{"formula": "Sn2AgLiTe2F2", "sg": "P-4m2", "xc": "r2SCAN", "E_form [eV atom⁻¹]": -1.11}